Calculated properties

1. melilite-type Ba2ZnGe2OS6: r²SCAN electrons per atom (filled shells, Ge 4p) 1.6, band centre from the valence band top (filled shells, Ge 4p) -4.65 eV, electrons per atom (filled shells, O 2p) 5.0, band centre from the valence band top (filled shells, O 2p) -3.56 eV, electrons per atom (filled shells, S 3p) 4.9, band centre from the valence band top (filled shells, S 3p) -1.46 eV
2. KV3Sb5 (potassium vanadium antimonide) (space group P6/mmm): r2SCAN+rVV10 electrons per atom (filled shells, Sb 5p) 3.5, band centre from the Fermi level (filled shells, Sb 5p) -3.27 eV
3. Sr2PdAu2 (space group C2/m): r²SCAN electrons per atom (filled shells, Pd 4d) 9.7, band centre from the Fermi level (filled shells, Pd 4d) -2.40 eV, electrons per atom (filled shells, Au 5d) 9.8, band centre from the Fermi level (filled shells, Au 5d) -4.53 eV
4. TiBe2 (titanium diberyllide) (space group Fd-3m): r²SCAN electrons per atom (filled shells, Ti 3d) 2.7, band centre from the Fermi level (filled shells, Ti 3d) -1.32 eV
5. Sr6MgRu2O12 (space group C2/m): r²SCAN electrons per atom (filled shells, Ru 4d) 5.6, band centre from the valence band top (filled shells, Ru 4d) -4.29 eV, electrons per atom (filled shells, O 2p) 5.2, band centre from the valence band top (filled shells, O 2p) -2.32 eV
6. Ca2PoI2 (space group P-3m1): r2SCAN+rVV10 electrons per atom (filled shells, Po 6p) 5.4, band centre from the valence band top (filled shells, Po 6p) -1.29 eV, electrons per atom (filled shells, I 5p) 5.7, band centre from the valence band top (filled shells, I 5p) -2.22 eV
7. Sc5BTe4 (space group I4/m): r²SCAN electrons per atom (filled shells, Sc 3d) 1.8, band centre from the Fermi level (filled shells, Sc 3d) -2.51 eV, electrons per atom (filled shells, B 2p) 2.8, band centre from the Fermi level (filled shells, B 2p) -1.57 eV, electrons per atom (filled shells, Te 5s) 1.7, band centre from the Fermi level (filled shells, Te 5s) -12.36 eV
8. Zr4InC2Sb (space group P-6m2): r²SCAN electrons per atom (filled shells, Zr 4d) 2.9, band centre from the Fermi level (filled shells, Zr 4d) -2.65 eV, electrons per atom (filled shells, In 5s) 1.2, band centre from the Fermi level (filled shells, In 5s) -5.21 eV, electrons per atom (filled shells, In 5p) 2.2, band centre from the Fermi level (filled shells, In 5p) -2.16 eV
9. DyCu2Ge2 (space group I4/mmm): r²SCAN electrons per atom (filled shells, Dy 5d) 2.3, band centre from the Fermi level (filled shells, Dy 5d) -2.97 eV, electrons per atom (filled shells, Cu 3d) 9.7, band centre from the Fermi level (filled shells, Cu 3d) -3.67 eV, electrons per atom (filled shells, Ge 4s) 1.4, band centre from the Fermi level (filled shells, Ge 4s) -9.47 eV
10. SrAl12 (space group I4/mmm): r²SCAN electrons per atom (filled shells, Al 3p) 2.1, band centre from the Fermi level (filled shells, Al 3p) -4.12 eV
11. Ag5Zn (space group R32): r²SCAN electrons per atom (filled shells, Ag 4d) 9.9, band centre from the Fermi level (filled shells, Ag 4d) -4.89 eV, electrons per atom (filled shells, Zn 3d) 10, band centre from the Fermi level (filled shells, Zn 3d) -7.61 eV
12. C1b MnPtSb: r²SCAN electrons per atom (filled shells, Sb 5p) 3.7, band centre from the Fermi level (filled shells, Sb 5p) -3.93 eV